Computed values

When an In atom (bonded to 5 O; to 4 O without the defect; 2.66 Å from the defect) at interstitial H (charge +1; as a hydroxyl; nearest metals Zn at 2.2 Å, In at 2.6 Å, In at 2.7 Å, In at 2.7 Å and In at 2.9 Å) in amorphous ternary oxide containing indium and zinc in a mole ratio of 1 to 1 is calculated with r2SCAN (remark: not checked against measurements; a learned potential made the glass; without the cell's charged background, about 0.2 eV higher per unit of positive charge; with the core hole its sign may differ), the initial-state ΔBE(In 1s) vs. the In mean in the defect-free film is 0.53 eV and the In 1s BE shift (initial state only, same atom, defective minus pristine) is 0.12 eV.
We ran r2SCAN on an In atom (bonded to 6 O; 2.45 Å from the defect) at interstitial H (charge +1; as a hydroxyl; nearest metals In at 2.5 Å, In at 2.5 Å, Ga at 2.5 Å, Ga at 2.5 Å and In at 2.9 Å) in amorphous In-Ga-Zn-O (In:Ga:Zn = 2:1:1) (remark: not checked against measurements; a learned potential made the glass; without the cell's charged background, about 0.2 eV higher per unit of positive charge; with the core hole its sign may differ) and found that its initial-state ΔBE(In 1s) vs. the In mean in the defect-free film is -0.38 eV and its In 1s BE shift (initial state only, same atom, defective minus pristine) is 0.13 eV.
When an In atom (bonded to 6 O; 3.51 Å from the defect) at an O vacancy holding one H (charge -1; as H on metal; the missing O was bonded to 3 In; nearest metals In at 2.0 Å, In at 2.1 Å, In at 2.3 Å, In at 3.1 Å and In at 3.3 Å) in amorphous In-Ga-Zn-O (In:Ga:Zn = 4:1:1) is calculated with r2SCAN (remark: not checked against measurements; a learned potential made the glass; metals trap two of the electrons, and in HSE06 such forms are almost never as stable as charge +1; includes a lasting rearrangement of the glass; without the cell's charged background, about 0.2 eV higher per unit of positive charge; with the core hole its sign may differ), the initial-state ΔBE(In 1s) vs. the In mean in the defect-free film is 0.32 eV and the In 1s BE shift (initial state only, same atom, defective minus pristine) is 0.00 eV.
We ran r2SCAN on an In atom (with a share of the trapped electrons; neighbours O at 2.09, 2.10 and 2.11 Å; nearest metal In at 2.74 Å; 1.82 Å from the defect) at an O vacancy (charge 0; the missing O was bonded to 3 In and 1 Zn; nearest metals In at 1.8 Å, In at 2.1 Å, Zn at 2.4 Å, In at 2.4 Å and Ga at 2.9 Å) in amorphous In-Ga-Zn-O (In:Ga:Zn = 3:1:1) (remark: not checked against measurements; a learned potential made the glass; with the core hole its sign may differ) and found that its initial-state ΔBE(In 1s) vs. the In mean in the defect-free film is 0.45 eV and its In 1s BE shift (initial state only, same atom, defective minus pristine) is 0.72 eV.
We ran r2SCAN on an In atom (bonded to 5 O; 2.58 Å from the defect) at an O vacancy with one H 2.2 Å away (charge -1; as H on metal; the missing O was bonded to 1 In, 1 Ga and 2 Zn; the metals nearest to the vacant site are Zn at 1.4 Å, Ga at 1.5 Å, Zn at 2.0 Å, In at 2.4 Å and Zn at 3.4 Å) in amorphous In-Ga-Zn-O (In:Ga:Zn = 4:2:3) (remark: not checked against measurements; a learned potential made the glass; it may ionize in a larger cell; metals trap two of the electrons, and in HSE06 such forms are almost never as stable as charge +1; without the cell's charged background, about 0.2 eV higher per unit of positive charge; with the core hole its sign may differ) and found that its initial-state ΔBE(In 1s) vs. the In mean in the defect-free film is 0.04 eV and its In 1s BE shift (initial state only, same atom, defective minus pristine) is -0.08 eV.
We ran r2SCAN on an In atom (bonded to 5 O; 3.32 Å from the defect) at an O vacancy with one H 2.9 Å away (charge -1; as H on metal; the missing O was bonded to 1 In, 1 Ga and 2 Zn; the metals nearest to the vacant site are Ga at 1.7 Å, In at 1.9 Å, Zn at 2.2 Å, Zn at 2.3 Å and In at 3.6 Å) in amorphous In-Ga-Zn-O (In:Ga:Zn = 3:2:1) (remark: not checked against measurements; a learned potential made the glass; it may ionize in a larger cell; metals trap two of the electrons, and in HSE06 such forms are almost never as stable as charge +1; without the cell's charged background, about 0.2 eV higher per unit of positive charge; with the core hole its sign may differ) and found that its initial-state ΔBE(In 1s) vs. the In mean in the defect-free film is 0.14 eV and its In 1s BE shift (initial state only, same atom, defective minus pristine) is -0.21 eV.
When an In atom (bonded to 6 O; 2.14 Å from the defect) at an O vacancy (charge 0; the missing O was bonded to 3 In; nearest metals In at 2.1 Å, In at 2.2 Å, In at 2.8 Å, In at 3.6 Å and In at 3.6 Å) in amorphous In-Ga-Zn oxide (In:Ga:Zn = 10:1:1) is calculated with r2SCAN (remark: not checked against measurements; a learned potential made the glass; it may ionize in a larger cell; includes a lasting rearrangement of the glass; with the core hole its sign may differ), the initial-state ΔBE(In 1s) vs. the In mean in the defect-free film is 0.09 eV and the In 1s BE shift (initial state only, same atom, defective minus pristine) is 0.46 eV.
We ran r2SCAN on an In atom (bonded to 5 O; to 6 O without the defect; 2.57 Å from the defect) at an O vacancy with one H 2.5 Å away (charge -1; as H on metal; the missing O was bonded to 4 In; the metals nearest to the vacant site are In at 1.6 Å, In at 1.9 Å, In at 2.4 Å, In at 2.6 Å and Zn at 3.6 Å) in amorphous ternary oxide containing indium and zinc in a mole ratio of 2 to 1 (remark: not checked against measurements; a learned potential made the glass; it may ionize in a larger cell; metals trap two of the electrons, and in HSE06 such forms are almost never as stable as charge +1; without the cell's charged background, about 0.2 eV higher per unit of positive charge; with the core hole its sign may differ) and found that its initial-state ΔBE(In 1s) vs. the In mean in the defect-free film is 0.20 eV and its In 1s BE shift (initial state only, same atom, defective minus pristine) is 0.39 eV.
We ran r2SCAN on an In atom (bonded to 5 O; 3.25 Å from the defect) at an O vacancy holding one H (charge +1; as H on metal; the missing O was bonded to 1 In and 2 Zn; nearest metals Zn at 1.9 Å, Zn at 2.0 Å, In at 2.1 Å, In at 3.3 Å and Ga at 3.4 Å) in amorphous In-Ga-Zn-O (In:Ga:Zn = 3:1:2) (remark: not checked against measurements; a learned potential made the glass; without the cell's charged background, about 0.2 eV higher per unit of positive charge; with the core hole its sign may differ) and found that its initial-state ΔBE(In 1s) vs. the In mean in the defect-free film is 0.50 eV and its In 1s BE shift (initial state only, same atom, defective minus pristine) is 0.10 eV.
We ran r2SCAN on an In atom (bonded to 6 O; 3.99 Å from the defect) at an O vacancy holding one H (charge -1; as H on metal; the missing O was bonded to 3 In and 1 Zn; nearest metals In at 2.2 Å, In at 2.2 Å, Zn at 2.3 Å, In at 2.3 Å and In at 3.1 Å) in amorphous ternary oxide containing indium and zinc in a mole ratio of 1 to 2 (remark: not checked against measurements; a learned potential made the glass; it may ionize in a larger cell; metals trap two of the electrons, and in HSE06 such forms are almost never as stable as charge +1; without the cell's charged background, about 0.2 eV higher per unit of positive charge; with the core hole its sign may differ) and found that its initial-state ΔBE(In 1s) vs. the In mean in the defect-free film is 0.12 eV and its In 1s BE shift (initial state only, same atom, defective minus pristine) is 0.09 eV.
We ran r2SCAN on an In atom (bonded to 6 O; 2.94 Å from the defect) at an O vacancy holding two H (charge +2; as one H on metal and a hydroxyl; the missing O was bonded to 3 Ga; nearest metals Ga at 1.9 Å, Ga at 2.0 Å, Ga at 2.4 Å, In at 3.3 Å and Ga at 3.3 Å) in amorphous ternary oxide containing indium and gallium in a mole ratio of 1 to 1 (remark: not checked against measurements; a learned potential made the glass; without the cell's charged background, about 0.2 eV higher per unit of positive charge; with the core hole its sign may differ) and found that its initial-state ΔBE(In 1s) vs. the In mean in the defect-free film is -0.41 eV and its In 1s BE shift (initial state only, same atom, defective minus pristine) is 0.16 eV.
When an In atom (bonded to 6 O; 3.80 Å from the defect) at an O vacancy holding one H (charge +1; as H on metal; the missing O was bonded to 2 In and 2 Ga; nearest metals Ga at 1.9 Å, In at 2.3 Å, Ga at 2.5 Å, In at 2.8 Å and Ga at 3.6 Å) in amorphous In-Ga-Zn oxide (In:Ga:Zn = 2:3:1) is calculated with r2SCAN (remark: not checked against measurements; a learned potential made the glass; without the cell's charged background, about 0.2 eV higher per unit of positive charge; with the core hole its sign may differ), the initial-state ΔBE(In 1s) vs. the In mean in the defect-free film is -0.05 eV and the In 1s BE shift (initial state only, same atom, defective minus pristine) is 0.02 eV.
When an In atom (with a share of the trapped electrons; neighbours O at 2.10, 2.15 and 2.21 Å; nearest metal In at 3.07 Å; 2.59 Å from the defect) at interstitial H (charge -1; as a hydroxyl; nearest metals In at 2.6 Å, In at 2.6 Å, In at 2.9 Å, In at 3.2 Å and In at 3.5 Å) in amorphous ternary oxide containing indium and gallium in a mole ratio of 3 to 1 is calculated with r2SCAN (remark: not checked against measurements; a learned potential made the glass; metals trap two of the electrons, and in HSE06 such forms are almost never as stable as charge +1; without the cell's charged background, about 0.2 eV higher per unit of positive charge; with the core hole its sign may differ), the initial-state ΔBE(In 1s) vs. the In mean in the defect-free film is 0.74 eV and the In 1s BE shift (initial state only, same atom, defective minus pristine) is 0.69 eV.
We ran r2SCAN on an In atom (bonded to 6 O; 2.70 Å from the defect) at interstitial H (charge -1; as a hydroxyl; nearest metals Ga at 2.4 Å, In at 2.7 Å, In at 2.8 Å, Ga at 2.8 Å and In at 3.0 Å) in amorphous In-Ga oxide (In:Ga = 2:1) (remark: not checked against measurements; a learned potential made the glass; it may ionize in a larger cell; metals trap two of the electrons, and in HSE06 such forms are almost never as stable as charge +1; without the cell's charged background, about 0.2 eV higher per unit of positive charge; with the core hole its sign may differ) and found that its initial-state ΔBE(In 1s) vs. the In mean in the defect-free film is -0.07 eV and its In 1s BE shift (initial state only, same atom, defective minus pristine) is 0.08 eV.
When an In atom (bonded to 6 O; 2.61 Å from the defect) at interstitial H (charge +1; as a hydroxyl; nearest metals Zn at 2.4 Å, Zn at 2.4 Å, In at 2.5 Å, In at 2.6 Å and In at 2.7 Å) in amorphous In-Ga-Zn-O (In:Ga:Zn = 2:1:3) is calculated with r2SCAN (remark: not checked against measurements; a learned potential made the glass; without the cell's charged background, about 0.2 eV higher per unit of positive charge; with the core hole its sign may differ), the initial-state ΔBE(In 1s) vs. the In mean in the defect-free film is -0.28 eV and the In 1s BE shift (initial state only, same atom, defective minus pristine) is 0.11 eV.
When an In atom (bonded to 5 O; to 6 O without the defect; 2.56 Å from the defect) at an O vacancy holding one H (charge +1; as H on metal; the missing O was bonded to 4 In; nearest metals In at 2.3 Å, In at 2.4 Å, In at 2.5 Å, In at 2.6 Å and In at 3.5 Å) in non-crystalline In₂O₃ is calculated with r2SCAN (remark: not checked against measurements; a learned potential made the glass; without the cell's charged background, about 0.2 eV higher per unit of positive charge; with the core hole its sign may differ), the initial-state ΔBE(In 1s) vs. the In mean in the defect-free film is 0.15 eV and the In 1s BE shift (initial state only, same atom, defective minus pristine) is 0.39 eV.